DFT results

formula, symmetry, system, method, remark, relative energy E_rel (reference: Cm ordering) [meV per atom]
triclinic Cd1 Mg1 O4 Zn2, "P1, No. 1", P1 order with 47% unlike pairs, SevenNet-l3i5 (machine-learned potential), -, -7.129
orthorhombic Al1 As3 Ga1 In1, "Pmn21, No. 31", -, PBE+D3(BJ), doubtful: it includes the strain energy of another functional's geometry, 8.170
monoclinic Al2 As1 P1, "Pm, No. 6", -, rSCAN, doubtful: it includes the strain energy of another functional's geometry, 2.193
triclinic As1 In5 N1 P3, "P1, No. 1", P1 order, DFT (PBE), -, -0.769
monoclinic Ge2 Pb1 Si1, "Pm, No. 6", P1 order with 67% unlike pairs, DFT (PBEsol), doubtful: it includes the strain energy of another functional's geometry, 25.87
Pt3Se2Te4, C2/m, C2/m order with 44% unlike pairs, MACE-MPA-0 (machine-learned potential), doubtful: it includes the strain energy of another functional's geometry, -4.379
triclinic Bi1 Ge2 Sb1 Te5, "P1, No. 1", P1 order with 67% unlike pairs, DFT-LDA, doubtful: it includes the strain energy of another functional's geometry, -2.313
Zn4S2SeTe, P1, P1 order with 54% unlike pairs, PET-OMat-S (machine-learned potential), -, 0.180